BeAlSiO₃N in No. 176 was studied in DFT-r2SCAN, where its κ_L along the highest-κ direction at 300 K (r2SCAN, BTE) equals 97.97 W/m-K.
Within r²SCAN+rVV10, ZnBe₂Se₃ in No. 9 (temperature: 300, grain: 20) is found to have a κ_L along the highest-κ direction at 300 K (r2SCAN, BTE) of 20.97 W/m-K, a r2SCAN-BTE orientationally averaged lattice thermal conductivity at 300 K in the isotopically pure limit of 21.40 W/m-K, a fractional four-phonon contribution to the inverse lifetime of heat-carrying phonons at 300 K from Boltzmann transport theory at the r2SCAN level of 6.1 %, a Λ_50 at 300 K (phonon BTE, r2SCAN) of 206.3 nm, a r2SCAN-BTE κ_l ∥ a at 300 K of 20.14 W/m-K and a component of the lattice thermal conductivity tensor along b at 300 K (DFT-r2SCAN, BTE) of 18.11 W/m-K.
Cs₂PtTe₈Se₈ in No. 117 (temperature: 300) was studied in r²SCAN+rVV10, where its κ_L along the highest-κ direction at 300 K (r2SCAN, BTE) equals 0.29 W/m-K, its r2SCAN-BTE orientationally averaged lattice thermal conductivity at 300 K in the isotopically pure limit equals 0.26 W/m-K, its fractional four-phonon contribution to the inverse lifetime of heat-carrying phonons at 300 K from Boltzmann transport theory at the r2SCAN level equals 14.0 %, its Λ_50 at 300 K (phonon BTE, r2SCAN) equals 7.8 nm, its r2SCAN-BTE κ_l ∥ a at 300 K equals 0.29 W/m-K and its component of the lattice thermal conductivity tensor along b at 300 K (DFT-r2SCAN, BTE) equals 0.29 W/m-K.
Within r²SCAN+rVV10, Pr₂Sn₂O₇ in No. 227 (temperature: 300) is found to have a κ_L along the highest-κ direction at 300 K (r2SCAN, BTE) of 6.66 W/m-K, a r2SCAN-BTE orientationally averaged lattice thermal conductivity at 300 K in the isotopically pure limit of 6.68 W/m-K, a fractional four-phonon contribution to the inverse lifetime of heat-carrying phonons at 300 K from Boltzmann transport theory at the r2SCAN level of 6.0 %, a Λ_50 at 300 K (phonon BTE, r2SCAN) of 97.5 nm, a r2SCAN-BTE κ_l ∥ a at 300 K of 6.66 W/m-K and a component of the lattice thermal conductivity tensor along b at 300 K (DFT-r2SCAN, BTE) of 6.66 W/m-K.
Within DFT-r2SCAN, NaTi₃W₂Fe₂Co₃As₆ in No. 156 (temperature: 300) is found to have a κ_L along the highest-κ direction at 300 K (r2SCAN, BTE) of 11.56 W/m-K, a r2SCAN-BTE orientationally averaged lattice thermal conductivity at 300 K in the isotopically pure limit of 8.10 W/m-K, a fractional four-phonon contribution to the inverse lifetime of heat-carrying phonons at 300 K from Boltzmann transport theory at the r2SCAN level of 6.0 %, a Λ_50 at 300 K (phonon BTE, r2SCAN) of 30.5 nm, a r2SCAN-BTE κ_l ∥ a at 300 K of 11.56 W/m-K and a component of the lattice thermal conductivity tensor along b at 300 K (DFT-r2SCAN, BTE) of 11.56 W/m-K.
Within r²SCAN+rVV10, MgTe in No. 194 (temperature: 300) is found to have a κ_L along the highest-κ direction at 300 K (r2SCAN, BTE) of 2.59 W/m-K, a r2SCAN-BTE orientationally averaged lattice thermal conductivity at 300 K in the isotopically pure limit of 2.34 W/m-K, a fractional four-phonon contribution to the inverse lifetime of heat-carrying phonons at 300 K from Boltzmann transport theory at the r2SCAN level of 9.4 %, a Λ_50 at 300 K (phonon BTE, r2SCAN) of 16.6 nm, a r2SCAN-BTE κ_l ∥ a at 300 K of 2.17 W/m-K and a component of the lattice thermal conductivity tensor along b at 300 K (DFT-r2SCAN, BTE) of 2.17 W/m-K.
OsSb₂ in No. 58 was studied in DFT-r2SCAN, where its κ_L along the highest-κ direction at 300 K (r2SCAN, BTE) equals 26.89 W/m-K.
ordered Cd₀.₅Zn₀.₅I₂ in No. 110 (temperature: 300) was studied in DFT-r2SCAN, where its κ_L along the highest-κ direction at 300 K (r2SCAN, BTE) equals 0.23 W/m-K, its r2SCAN-BTE orientationally averaged lattice thermal conductivity at 300 K in the isotopically pure limit equals 0.18 W/m-K, its fractional four-phonon contribution to the inverse lifetime of heat-carrying phonons at 300 K from Boltzmann transport theory at the r2SCAN level equals 20.0 %, its Λ_50 at 300 K (phonon BTE, r2SCAN) equals 14.0 nm, its r2SCAN-BTE κ_l ∥ a at 300 K equals 0.16 W/m-K and its component of the lattice thermal conductivity tensor along b at 300 K (DFT-r2SCAN, BTE) equals 0.16 W/m-K.
Within DFT-r2SCAN, Ca₂MgN₂ in No. 14 is found to have a κ_L along the highest-κ direction at 300 K (r2SCAN, BTE) of 8.59 W/m-K.
RbNaSn₂Sb₂ in No. 156 (temperature: 300) was studied in r²SCAN+rVV10, where its κ_L along the highest-κ direction at 300 K (r2SCAN, BTE) equals 1.46 W/m-K, its r2SCAN-BTE orientationally averaged lattice thermal conductivity at 300 K in the isotopically pure limit equals 1.23 W/m-K, its fractional four-phonon contribution to the inverse lifetime of heat-carrying phonons at 300 K from Boltzmann transport theory at the r2SCAN level equals 14.6 %, its Λ_50 at 300 K (phonon BTE, r2SCAN) equals 16.9 nm, its r2SCAN-BTE κ_l ∥ a at 300 K equals 1.46 W/m-K and its component of the lattice thermal conductivity tensor along b at 300 K (DFT-r2SCAN, BTE) equals 1.46 W/m-K.
MgGa₂Si₂As₄ in No. 12 (temperature: 300) was studied in r²SCAN+rVV10, where its κ_L along the highest-κ direction at 300 K (r2SCAN, BTE) equals 7.14 W/m-K, its r2SCAN-BTE orientationally averaged lattice thermal conductivity at 300 K in the isotopically pure limit equals 5.69 W/m-K, its fractional four-phonon contribution to the inverse lifetime of heat-carrying phonons at 300 K from Boltzmann transport theory at the r2SCAN level equals 8.8 %, its Λ_50 at 300 K (phonon BTE, r2SCAN) equals 34.5 nm, its r2SCAN-BTE κ_l ∥ a at 300 K equals 2.92 W/m-K and its component of the lattice thermal conductivity tensor along b at 300 K (DFT-r2SCAN, BTE) equals 7.14 W/m-K.
CeTa3Se6 in P6322 (temperature: 300) was studied in DFT-r2SCAN (remark: without scattering by spins), where its κ_L along the highest-κ direction at 300 K (r2SCAN, BTE) equals 7.00 W/m-K, its r2SCAN-BTE orientationally averaged lattice thermal conductivity at 300 K in the isotopically pure limit equals 5.67 W/m-K, its r2SCAN-BTE κ_l ∥ a at 300 K equals 7.00 W/m-K, its component of the lattice thermal conductivity tensor along b at 300 K (DFT-r2SCAN, BTE) equals 7.00 W/m-K and its c-axis κ_lat at 300 K from first-principles Boltzmann transport (r²SCAN) equals 2.68 W/m-K.